Calculated properties

crystal, space group, functional, N(E) within ~0.2 eV of EF [states/eV per atom]
SrInAlGe2, P3m1, HSE12s+SOC, 0.063